{"formula": "InGa3As4", "sg": "Pm-3m", "xc": "PBEsol", "remark": "doubtful: the cell and its end members may not have kept one structure", "E_mix (ref. InAs and GaAs, both Fm-3m) [meV atom⁻¹]": 32.92}